Within HSE06 on r2SCAN geometries, an O atom (bonded to 2 Ga and 1 Zn at 1.81 to 1.95 Å) in amorphous ternary oxide containing gallium and zinc in a mole ratio of 1 to 1 (defect-free, melt-quenched sample 8) (remark: such values missed their lab check; a learned potential made the glass) is found to have an electric quadrupole coupling constant C_Q of the O-17 nucleus of 5.95 MHz.
Within HSE06 on r2SCAN geometries, an In atom (bonded to 5 O at 2.06 to 2.35 Å) in amorphous ternary oxide containing indium and zinc in a mole ratio of 2 to 1 (defect-free, melt-quenched sample 5) (remark: such values missed their lab check, which had only other elements; a learned potential made the glass) is found to have a quadrupole coupling constant C_Q of ¹¹⁵In of -224 MHz.
the metathesis reaction SiHCl<sub>2</sub>CH<sub>2</sub>CH<sub>3</sub> + Zn(C<sub>2</sub>H<sub>5</sub>)<sub>2</sub> → SiCl<sub>2</sub>(CH<sub>2</sub>CH<sub>3</sub>)<sub>2</sub> + ZnH(C<sub>2</sub>H<sub>5</sub>) in the gas phase was studied in ωB97M-V//ωB97X-D3(BJ) (remark: not checked against measurements), where its Δ<sub>r</sub>H(298 K) equals -45.6 kJ/mol, its Gibbs free energy of reaction at 100 °C and 1 bar equals -37.7 kJ/mol, its Gibbs free energy of reaction at 200 °C and 1 bar equals -36.0 kJ/mol, its Gibbs free energy of reaction at 300 °C and 1 bar equals -34.6 kJ/mol and its Gibbs free energy of reaction at 400 °C and 1 bar equals -33.2 kJ/mol.
An O atom (bonded to O and 2 Hf of the surface) of adsorbed atomic O on hydroxylated m-HfO<sub>2</sub>(-111) with 2.3 terminal OH, 2.3 bridging OH and 2.3 H<sub>2</sub>O per nm² (coverage = 0.76/nm2) was studied in r2SCAN on r2SCAN+rVV10 geometries, where its O Bader charge (ground state) equals -0.62 e.
Within ωB97X-D3(BJ), gaseous CrCp(NH2)⁺ (quartet, cation of: amido(cyclopentadienyl)chromium) is found to have a Hirshfeld charge q(Cr) of 0.74 e, a cyclopentadienyl Hirshfeld charge q(Cp) of 0.30 e, a stockholder (Hirshfeld) charge on the amido ligand of -0.04 e, a Hirshfeld spin population on the Cr atom of 3.06, a Hirshfeld spin population on the Cp ligand of 0.00 and a Hirshfeld spin population ρ<sub>s</sub>(amido) of -0.06.
the gas-phase protolysis SnCl2 + CH3CH2OH → Sn(CH3CH2O)Cl + HCl was studied in ωB97X-D3(BJ), where its reacting Sn-Cl bond length in reactant 1 equals 2.35 Å, its Mayer bond order of the reacting Sn-Cl bond in the first reactant equals 1.01, its Hirshfeld stockholder charge of the first reactant's tin atom equals 0.49 e, its length of the reacting H–O bond in the second reactant equals 0.96 Å and its H-O Mayer BO (reacting bond, reactant 2) equals 0.98.
a Si vacancy near the interface of Si3N4 on Si(001) (5.4 Å into the Si from interface 1, at a site bonded to 4 Si) was studied in r²SCAN (remark: one site in one model; the same calculation in HSE06 missed its lab check), where its Hubbard U of the defect level, U_eff, with q = +1 as the middle charge state equals 0.09 eV, its Hubbard U of the defect level, U_eff, with q = 0 as the middle charge state equals 0.90 eV and its Hubbard U of the defect level, U_eff, with q = -1 as the middle charge state equals 0.21 eV.
B trapped at a vacancy in W (Pm-3n) (the lowest of the inequivalent W sites) was studied in r²SCAN (remark: not checked against measurements), where its log10 of the vacancy concentration per host atom required to trap 50% of the B at 100 °C equals -43.3, its log10 of the vacancy concentration per host atom required to trap 50% of the B at 400 °C equals -24.0 and its log10 of the vacancy concentration per host atom required to trap 50% of the B at 800 °C equals -15.1.
An O atom (bonded to 3 Ga; to 3 Ga and 1 Zn without the defect; 2.64 Å from the defect) at interstitial H (charge +1; as a hydroxyl; nearest metals Ga at 2.3 Å, Ga at 2.5 Å, Zn at 2.6 Å, Ga at 2.6 Å and Zn at 3.1 Å) in amorphous ternary oxide containing gallium and zinc in a mole ratio of 5 to 1 was studied in r²SCAN (remark: not checked against measurements; a learned potential made the glass; without the cell's charged background, about 0.2 eV higher per unit of positive charge; with the core hole its sign may differ), where its initial-state contribution to the O 1s binding energy shift from the average over O atoms in the defect-free film equals 0.59 eV and its O 1s BE shift (initial state only, same atom, defective minus pristine) equals 0.07 eV.
A complex of Al on the Si site and a vacancy on the O sublattice in zirconium orthosilicate (I4<sub>1</sub>/amd) (spin-1/2 center with charge +2 and roughly C1 symmetry) was studied in r2SCAN on HSE06 geometries, where its total aluminum spin population equals 0.00 electrons, its total oxygen spin population equals 1.02 electrons, its total silicon spin population equals 0.00 electrons and its total zirconium spin population equals -0.02 electrons.
Within r2SCAN on r2SCAN+rVV10 geometries, a surface Ta atom (bonded to H and 10 Ta, and to C and Al of the adsorbate; 0.1 Å above the adsorbate-free surface's top heavy atom; one of 2 alike) beside the adsorbed product of the step AlMe2* → AlMe* + Me* (earlier: AlMe3 monomer dissociates at its bond to Me) on clean Ta(110) (coverage = 0.81/nm2) (remark: the product may have lower forms) is found to have a Ta Bader charge (ground state) of 0.07 e, a Bader charge on core-ionised Ta, counting the hole's positive charge of -0.73 e and a highest minus lowest initial-state Ta 4f7/2 core-level shift (CLS) among like atoms of 0.16 eV.
Within r2SCAN+rVV10, the etch reaction ZrF4(s) + 3 CH3COOH(g) → ZrF(CH3COO)3(g) + 3 HF(g) of bulk ZrF4 (C2/c) is found to have an overall energy of reaction per atom etched of 2.80 eV.